Formula; Symmetry; Case; Functional; Total spin magnetic moment of the cell [μ_B]; Maximum site-projected spin moment [μ_B]
rhombohedral LiBiO3; R-3c; N atom occupying an O lattice site, dopant: N, 8.33%; LAK; 1; 0.772